HSE06 run on tetragonal Ta5Mo2(100) slab (space group I4/mmm, No. 139), 4.8 Å film (remark: doubtful) finished: electronic density of states near the Fermi level (within about 0.2 eV) = 0.703 states/eV per atom
HISS run on monoclinic Ti2Sn3S4Se6 (space group Cm, No. 8), nanosheet, 1 layer finished: computed direct gap Eg,dir = 1.653 eV
SCAN+rVV10 run on hexagonal Mg15Sc (space group P-6m2, No. 187), Mg-site Zn (Zn_Mg) (site 3 of 5), 1 in 45 finished: electronic density of states near the Fermi level (within about 0.4 eV) = 0.468 states/eV per atom
r2SCAN run on La2Pd4Sn3Ge (space group C222) finished: length of lattice vector c = 10.49 Å
v2-sregTM run on rhombohedral Ga15SeN16 (space group R3m, No. 160) finished: largest on-site spin moment = 0.338 μ_B
r2SCAN+D3(BJ)-ATM run on trigonal Bi5SbS4Te5 (space group P3m1, No. 156) finished: enthalpy of formation = -0.3 eV per atom
r2SCAN+D3(BJ) run on monoclinic Ta2PdS6 (space group C2/m, No. 12) finished: electronic density of states near the Fermi level (within about 0.4 eV) = 0.097 states/eV per atom
PBEsol run on rhombohedral Sc2N (space group R-3m, No. 166), neutral missing N atom (V_N) (site 2 of 2), 24-atom cell, N-rich finished: formation energy = 4.6 eV
HSE06 run on trigonal SiSn (space group P3m1, No. 156) finished: computed maximum bandgap in the neighbourhood of the Fermi energy = 0.834 eV, computed gap between the highest occupied and lowest unoccupied levels = 0.834 eV
r2SCAN+rVV10 run on monoclinic Pt2S2SeTe (space group P2/m, No. 10), neutral missing Se atom (V_Se), 24-atom cell finished: electronic density of states near the Fermi level (within about 0.4 eV) = 0.322 states/eV per atom
optB88-vdW run on orthorhombic Pt3Ni3Ge2Si4 (space group Pmm2, No. 25), Si-site As (As_Si) (site 3 of 4), 1 in 16 (remark: doubtful: it includes the strain energy of another functional's geometry) finished: ΔE_sub = 0.8 eV
r2SCAN run on cubic ThPdPb (space group F-43m, No. 216), Pd-site Co (Co_Pd), 1 in 8 finished: computed maximum bandgap in the neighbourhood of the Fermi energy = 0.430 eV, computed gap between the highest occupied and lowest unoccupied levels = 0.000 eV
r2SCAN run on monoclinic Co2PdNi6 (space group C2/m, No. 12), neutral Co-on-Pd antisite defect (Co_Pd), 36-atom cell, from the pure elements finished: formation energy = -0.2 eV
PBEsol run on tetragonal Ge2Si(101) slab (space group I41/amd, No. 141), 3.9 Å film, hydrogen-capped finished: valence band maximum below the vacuum level = 4.9 eV
r2SCAN+SOC run on delta-AuSn (space group P63/mmc), Na substituting for Sn, 1 in 16 (remark: doubtful) finished: ΔE_sub = -0.5 eV
Hartree-Fock run on tetragonal beryllium hydride (BeH2) (space group I-42d, No. 122), neutral missing H atom (V_H), 48-atom cell finished: total spin moment per cell = 1 μ_B, largest on-site spin moment = 0.059 μ_B